{"compound": "Mg3Sr3As4P2", "space_group": "P-62m, No. 189", "method": "r2SCAN", "remark": "doubtful: the cells may differ in a second way, such as a distortion that only some of them made, so their differences needn't come from the stated change", "density of states within about 0.4 eV of the Fermi level [states/eV per atom]": 0.158}
{"compound": "Mo3Mn3Ir3SiGe2", "space_group": "Imm2, No. 44", "method": "r2SCAN+rVV10", "remark": "doubtful", "density of states within about 0.4 eV of the Fermi level [states/eV per atom]": 0.314, "spin polarisation near the Fermi level [%]": 61.88, "largest spin moment on one atom [μB]": 3.183, "energy of mixing from MoMnIrSi and MoMnIrGe in the F-43m structure [meV/atom]": 0.473}
{"compound": "SnGeO3", "space_group": "R3m, No. 160", "method": "BEEF-vdW", "density of states within about 0.4 eV of the Fermi level [states/eV per atom]": 0.235}
{"compound": "PtSeS", "space_group": "P3m1, No. 156", "method": "rVV10", "density of states within about 0.4 eV of the Fermi level [states/eV per atom]": 0.219, "highest zone-centre vibration of the computed cell [cm⁻¹]": 293.9, "energy of mixing from PtS2 and PtSe2 in the P-3m1 structure [meV/atom]": 10.65}
{"compound": "HfZrVN3", "space_group": "P-6m2, No. 187", "method": "PBEsol", "density of states within about 0.4 eV of the Fermi level [states/eV per atom]": 0.518, "shear modulus (Hill average) [GPa]": 137.1, "Young's modulus (Hill average) [GPa]": 353.5, "elastic constant C11 [GPa]": 487.1, "elastic constant C12 [GPa]": 156.8, "elastic constant C13 [GPa]": 170.8}
{"compound": "W2S3Se", "space_group": "Imm2, No. 44", "method": "r2SCAN", "density of states within about 0.4 eV of the Fermi level [states/eV per atom]": 0.398}
{"compound": "La2ZnHg5Si2", "space_group": "Amm2, No. 38", "method": "HSE06", "density of states within about 0.4 eV of the Fermi level [states/eV per atom]": 0.240, "energy of mixing from LaZn3Si and LaHg3Si in the I4mm structure [meV/atom]": -8.793}
{"compound": "pyrite-type PtBi2", "space_group": "Pa-3", "method": "PBEsol", "density of states within about 0.4 eV of the Fermi level [states/eV per atom]": 0.408, "shear modulus (Hill average) [GPa]": 30.37, "Young's modulus (Hill average) [GPa]": 82.41, "elastic constant C11 [GPa]": 158.9, "elastic constant C12 [GPa]": 64.29, "elastic constant C44 [GPa]": 22.39}
{"compound": "HfMoGe", "space_group": "Pnma, No. 62", "system": "+3% biaxial strain in the (100) plane", "method": "r2SCAN", "density of states within about 0.4 eV of the Fermi level [states/eV per atom]": 0.439, "energy relative to the unstrained cell [meV/atom]": 28.57, "mean in-plane stress, positive in tension [GPa]": 8.604}
{"compound": "Sn3VS7Te", "space_group": "P3m1, No. 156", "system": "on the lattice of Sn3ZrS7Te", "method": "BEEF-vdW", "remark": "doubtful: it relaxed to a cell whose proportions differ from the given one's by over 8%", "density of states within about 0.4 eV of the Fermi level [states/eV per atom]": 0.274, "spin polarisation near the Fermi level [%]": 59.21, "largest spin moment on one atom [μB]": 1.481}
{"compound": "La4HfZr3Ge4", "space_group": "C2/m", "method": "r2SCAN", "density of states within about 0.4 eV of the Fermi level [states/eV per atom]": 1.186, "highest zone-centre vibration of the computed cell [cm⁻¹]": 202.7, "energy of mixing from LaZrGe and LaHfGe in the I4/mmm structure [meV/atom]": 0.437}
{"compound": "Rh3Cu6InSn2", "space_group": "C2/m, No. 12", "method": "LDA", "density of states within about 0.4 eV of the Fermi level [states/eV per atom]": 0.380}
{"compound": "SrHfPt2", "space_group": "Cmmm, No. 65", "method": "OFR2", "density of states within about 0.4 eV of the Fermi level [states/eV per atom]": 0.538}
{"compound": "W3Ta8Mo", "space_group": "Immm, No. 71", "system": "at 16 GPa", "method": "r2SCAN", "density of states within about 0.4 eV of the Fermi level [states/eV per atom]": 0.852}
{"compound": "TaNbW2Mo8", "space_group": "P-1, No. 2", "method": "BEEF-vdW", "density of states within about 0.4 eV of the Fermi level [states/eV per atom]": 0.531}
{"compound": "V2Te", "space_group": "P4/nmm, No. 129", "method": "optB88-vdW", "density of states within about 0.4 eV of the Fermi level [states/eV per atom]": 0.847}
{"compound": "SrMgPtSi2", "space_group": "F222, No. 22", "method": "TM", "density of states within about 0.4 eV of the Fermi level [states/eV per atom]": 0.349}
{"compound": "TaNbAu10", "space_group": "C2/m", "method": "PBEsol", "density of states within about 0.4 eV of the Fermi level [states/eV per atom]": 0.711, "shear modulus (Hill average) [GPa]": 34.50, "Young's modulus (Hill average) [GPa]": 97.35, "highest zone-centre vibration of the computed cell [cm⁻¹]": 171.4, "energy of mixing from NbAu5 and TaAu5 in the Cmmm structure [meV/atom]": -0.808, "Poisson's ratio (Hill average)": 0.411}
{"compound": "Y6Zn3AlGa2", "space_group": "Immm", "system": "+3.6% uniaxial strain along [001], other dimensions held", "method": "vdW-DF-cx", "density of states within about 0.4 eV of the Fermi level [states/eV per atom]": 0.657}
{"compound": "Ta3SnPb2Se6", "space_group": "P-62m, No. 189", "method": "PBEsol", "density of states within about 0.4 eV of the Fermi level [states/eV per atom]": 0.410, "highest zone-centre vibration of the computed cell [cm⁻¹]": 279.7, "energy of mixing from TaSnSe2 and TaPbSe2 in the P-6m2 structure [meV/atom]": 1.604}
{"compound": "Rh3Pd3Zn3InGa2", "space_group": "Cmm2", "method": "HSEsol", "density of states within about 0.4 eV of the Fermi level [states/eV per atom]": 0.247, "energy of mixing from RhPdZnGa and RhPdZnIn in the P4mm structure [meV/atom]": 17.69}
{"compound": "Pd6CuAg2Zn3", "space_group": "P-1", "method": "PBEsol", "density of states within about 0.4 eV of the Fermi level [states/eV per atom]": 0.451, "shear modulus (Hill average) [GPa]": 44.96, "Young's modulus (Hill average) [GPa]": 123.5, "highest zone-centre vibration of the computed cell [cm⁻¹]": 236.1, "energy of mixing from Pd2CuZn and Pd2AgZn in the C2/m structure [meV/atom]": 5.991, "Poisson's ratio (Hill average)": 0.373}
{"compound": "YPb2", "space_group": "P21/m", "method": "r2SCAN", "remark": "doubtful", "density of states within about 0.4 eV of the Fermi level [states/eV per atom]": 0.518}
{"compound": "9R-BaRuO3", "space_group": "R-3m", "system": "-3.6% uniaxial strain along [11-20], other dimensions held", "method": "r2SCAN", "remark": "doubtful: the average over energy may be far from the value at the Fermi level itself, and can even change the other way", "density of states within about 0.4 eV of the Fermi level [states/eV per atom]": 0.571}